Simulation summary

θ-Al2O3 (space group C2/m), Ga on Al's site next to a vacancy of O, charge +1, spin 1/2, on the Al site with 4 O at a mean 1.77 Å and the O site with 3 Al at a mean 1.83 Å, about Cs symmetry, nucleus: O with 2 Al at 1.75 to 1.87 Å and 1 Ga at 1.83 Å, 1.83 Å from the atom with the most spin, mean of 2 alike
functional: HSE06
remark: this charge is never the stable one
isotropic ¹⁷O hyperfine coupling a: -35.7 MHz
axial ¹⁷O hyperfine coupling b (A∥ = a + 2b): -11.1 MHz
quadrupole coupling eQVzz/h of ¹⁷O: 5.09 MHz
field-gradient asymmetry η: 0.68
net spin on the atom (in its Voronoi cell): 0.064 electrons
net s spin on the atom (in its PAW sphere): 0.004 electrons

pristine monoclinic ZrO2(-111), surface Zr atom (bonded to 6 O, and to N of the adsorbate; 1.1 Å below the adsorbate-free surface's top heavy atom) beside intact adsorbed NH3, coverage 0.75 per nm²
functional: r²SCAN ΔSCF on r²SCAN+rVV10 geometries
remark: its lab check passed, but had no case like this; its calibration, in a metal, may not carry over; less sure for a transition metal in a compound
core-level Zr 3d5/2 binding energy (from the vacuum level of the adsorbate-free surface, calibrated to one measured line): 186.92 eV